Simulation summary

## P2O5-SiO2 glass with an atomic ratio Si:P of 8:1 (model composition Si32P4O74), reaction P-O + H2O → P-OH + H-O of one molecule with one P-O bond, attack on P bonded to 4 O, cleaving one typical 1.59 Å bond to O that bridges 2 P at 133°
PBE0-D3(BJ) on r2SCAN+rVV10 geometries results
remark: the glass is a bond-switching model; the highest of 2 saddles; the H passes by way of another atom; a higher saddle may lie on the way
theoretical E_LUMO − E_HOMO at Γ for the TS cell: 7.18 eV

## glassy Al3O3N, reaction Al-N + H2O → Al-OH + H-N of one molecule with one Al-N bond, local environment of one typical 1.89 Å bond: 2 O and 2 N around the attacked Al, 4 Al around the leaving N, whose remaining bonds make 95°, 105° and 127° with that bond
PBE0-D3(BJ) on r2SCAN+rVV10 geometries results
remark: a learned potential made the glass; the molecule falls apart with no barrier; the attacked bond doesn't fully break
theoretical product-state energy gap of the cell at the Gamma point: 5.45 eV

## glassy Si2N2O, reaction Si-N + NH3 → Si-NH2 + H-N of one molecule with one Si-N bond, one bond selected for low ETS, r = 1.79 Å, CN(attacked Si) = 4 N, CN(leaving N) = 3 Si, θ(Si–N–Si) = 93° and 156° relative to the bond
r2SCAN+rVV10 results
remark: a learned potential made the glass
theoretical gamma-point energy gap of the simulation cell before exposure to the molecule: 3.60 eV
theoretical Eg(Γ) of the cell in the reactant complex: 3.68 eV
theoretical E_LUMO − E_HOMO at Γ for the TS cell: 3.69 eV
theoretical product-state energy gap of the cell at the Gamma point: 3.69 eV

## glassy Hf2Si2O5N2, reaction Si-N + H2O → Si-OH + H-N of one molecule with one Si-N bond, at one 1.78 Å bond picked for a low transition state and for a low product, with the attacked Si bonded to 3 O and 1 N, and the leaving N to 3 Si at angles of 116° and 120° to the bond
PBE0-D3(BJ) on r2SCAN+rVV10 geometries results
remark: a learned potential made the glass
theoretical gamma-point energy gap of the simulation cell before exposure to the molecule: 4.96 eV
theoretical Eg(Γ) of the cell in the reactant complex: 5.00 eV
theoretical E_LUMO − E_HOMO at Γ for the TS cell: 4.98 eV
theoretical product-state energy gap of the cell at the Gamma point: 4.93 eV

## glassy Si4O5N2, reaction Si-O + NH3 → Si-NH2 + H-O of one molecule with one Si-O bond, one typical bond, r = 1.61 Å, θ(Si–O–Si) = 149°, nearest neighbors of attacked Si: 3 O and 1 N, of leaving O: 2 Si
PBE0-D3(BJ) on r2SCAN+rVV10 geometries results
remark: a learned potential made the glass
theoretical gamma-point energy gap of the simulation cell before exposure to the molecule: 6.73 eV
theoretical Eg(Γ) of the cell in the reactant complex: 6.65 eV
theoretical E_LUMO − E_HOMO at Γ for the TS cell: 6.11 eV
theoretical product-state energy gap of the cell at the Gamma point: 6.59 eV

## fluorosilicate glass (SiOF) with 7% F (modelled as Si36F8O68), reaction Si-F + HF → Si-F + HF of one molecule with one Si-F bond, at one 1.58 Å bond picked as typical, with the attacked Si bonded to F at 1.58, O at 1.60, O at 1.61 and O at 1.61 Å, and the leaving F to 1 Si
PBE0-D3(BJ) on r2SCAN+rVV10 geometries results
remark: the glass is a bond-switching model
theoretical gamma-point energy gap of the simulation cell before exposure to the molecule: 8.46 eV
theoretical Eg(Γ) of the cell in the reactant complex: 8.47 eV
theoretical E_LUMO − E_HOMO at Γ for the TS cell: 8.33 eV
theoretical product-state energy gap of the cell at the Gamma point: 8.46 eV

## organosilicate glass (SiCOH) with CH2 as a quarter of its bridges (modelled as Si32C16O48H32), reaction Si-O + NH3 → Si-NH2 + H-O of one molecule with one Si-O bond, at one 1.62 Å bond picked for a low product, with the attacked Si bonded to 4 O, and the leaving O to 2 Si at an angle of 131° to the bond
PBE0-D3(BJ) on r2SCAN+rVV10 geometries results
remark: the glass is a bond-switching model
theoretical gamma-point energy gap of the simulation cell before exposure to the molecule: 7.13 eV
theoretical Eg(Γ) of the cell in the reactant complex: 7.11 eV
theoretical E_LUMO − E_HOMO at Γ for the TS cell: 6.57 eV
theoretical product-state energy gap of the cell at the Gamma point: 6.76 eV

## glassy TiO2, reaction Ti-O + NH3 → Ti-NH2 + H-O of one molecule with one Ti-O bond, attack at the Ti of one TiO6 unit, 2.02 Å bond taken as typical, leaving O shared by 3 Ti at 109° and 129° to this bond
PBE0-D3(BJ) on r2SCAN+rVV10 geometries results
remark: a learned potential made the glass
theoretical gamma-point energy gap of the simulation cell before exposure to the molecule: 4.96 eV
theoretical Eg(Γ) of the cell in the reactant complex: 4.87 eV

## amorphous Ta3N5, reaction Ta-N + HF → Ta-F + H-N of one molecule with one Ta-N bond, at one 1.91 Å bond picked for a low product, with the attacked Ta bonded to 4 N, and the leaving N to 3 Ta at angles of 109° and 133° to the bond
r2SCAN+rVV10 results
remark: a learned potential made the glass; the molecule splits at another bond first; the attacked bond doesn't fully break
theoretical product-state energy gap of the cell at the Gamma point: 1.63 eV

## a-SiBCN (8 at.% H, Si28B24N54C8H10 supercell), reaction B-N + H2 → B-H + H-N of one molecule with one B-N bond, at one 1.44 Å bond picked for a low product, with the attacked B bonded to 2 N and 1 C, and the leaving N to 1 H and 2 B at angles of 104° and 114° to the bond
PBE0-D3(BJ) on r2SCAN+rVV10 geometries results
remark: the glass is a bond-switching model; this glass's gap and easiest reactions may be those of defects; a higher saddle may lie on the way
theoretical E_LUMO − E_HOMO at Γ for the TS cell: 4.11 eV

## glassy Y2O3, reaction Y-O + HF → Y-F + H-O of one molecule with one Y-O bond, attack at Y 6-fold coordinated by O, leaving O 3-fold coordinated by Y at 98° and 110° to the reacting bond, one 2.18 Å bond chosen for low product energy
PBE0-D3(BJ) on r2SCAN+rVV10 geometries results
remark: a learned potential made the glass
theoretical gamma-point energy gap of the simulation cell before exposure to the molecule: 5.94 eV

## a-SiC:H (42 at.% H, Si40C44H60), reaction Si-C + NH3 → Si-NH2 + H-C of one molecule with one Si-C bond, at one bond of length 1.92 Å chosen for a low saddle-point energy, nearest neighbours 1 H and 3 C for the attacked Si and 4 Si for the leaving C (at 82°, 110° and 130° relative to the bond)
PBE0-D3(BJ) on r2SCAN+rVV10 geometries results
remark: the glass is a bond-switching model
theoretical gamma-point energy gap of the simulation cell before exposure to the molecule: 4.47 eV